DFT results

r²SCAN predicts that a periodically ordered alloy containing 1 Ca_Al per 8 Al lattice sites in AlN [P6₃mc, hexagonal] (wurtzite structure, neutral Al7CaN8 cell of symmetry Cm, in shear on (10-10) along [-12-10], other stresses relaxed) (remark: the cell distorts with no load, and only one orientation of that was followed) has a magnetic moment (per 16-atom cell, at 0% shear strain) of 1 μB, a magnetic moment (per 16-atom cell, at 1.4% shear strain) of 1 μB, a magnetic moment (per 16-atom cell, at 3.5% shear strain) of 1 μB, a magnetic moment (per 16-atom cell, at 7% shear strain) of 1 μB, a magnetic moment (per 16-atom cell, at 10.5% shear strain) of 1 μB and a magnetic moment (per 16-atom cell, at 14% shear strain) of 1 μB.